Calculated properties

| crystal | space group | theory | result |
|---|---|---|---|
| orthorhombic V3Pd5 intermetallic | Cmmm | r2SCAN meta-GGA | ρλ along the worst axis 17.2 ×10⁻¹⁶ Ω m² |
| tetragonal Pt2AuZn2 intermetallic | P4/mbm | r2SCAN meta-GGA | ρλ along the worst axis 12.8 ×10⁻¹⁶ Ω m² |
| orthorhombic ScMg6Zn6 intermetallic | Immm | r2SCAN meta-GGA | ρλ along the worst axis 24.2 ×10⁻¹⁶ Ω m² |
| hexagonal zirconium triiodide | P63/mcm | r2SCAN+rVV10 | ρλ along the worst axis 166 ×10⁻¹⁶ Ω m² |
| Nb3Mn2Fe | P4/mmm | r2SCAN meta-GGA | ρλ along the worst axis 14.2 ×10⁻¹⁶ Ω m²; spin polarisation of the current -13 % |
| tetragonal SrCuBi2 intermetallic | P4/nmm | r2SCAN+rVV10 | ρλ along the worst axis 53.0 ×10⁻¹⁶ Ω m² |
| YPt2Ge3 | C2/m | r2SCAN meta-GGA | ρλ along the worst axis 51.8 ×10⁻¹⁶ Ω m² |
| hexagonal TaMoSe2S2 | P-6m2 | r2SCAN+rVV10 | ρλ along the worst axis 179 ×10⁻¹⁶ Ω m²; spin polarisation of the current 9 % |
| orthorhombic Ir2ZnSi (iridium zinc silicide) | Cmcm | r2SCAN meta-GGA | ρλ along the worst axis 32.0 ×10⁻¹⁶ Ω m² |
| orthorhombic CaGeBi | Cmcm | r2SCAN+rVV10 | ρλ along the worst axis 31.5 ×10⁻¹⁶ Ω m² |
| orthorhombic VRuIr2 intermetallic | Ama2 | r2SCAN meta-GGA | ρλ along the worst axis 11.6 ×10⁻¹⁶ Ω m² |
| Pd2Pt4Sb | P1 | r2SCAN meta-GGA | ρλ along the worst axis 22.4 ×10⁻¹⁶ Ω m² |
| orthorhombic Zr3RuCu intermetallic | Cmcm | r2SCAN meta-GGA | ρλ along the worst axis 21.5 ×10⁻¹⁶ Ω m² |
| orthorhombic SrMgZn2In intermetallic | Imm2 | r2SCAN meta-GGA | ρλ along the worst axis 14.8 ×10⁻¹⁶ Ω m² |
| orthorhombic Hf7B6C3 | Cmmm | r2SCAN meta-GGA | ρλ along the worst axis 93.8 ×10⁻¹⁶ Ω m² |
| Ti3Si | I4/mmm | r2SCAN meta-GGA | ρλ along the worst axis 15.3 ×10⁻¹⁶ Ω m² |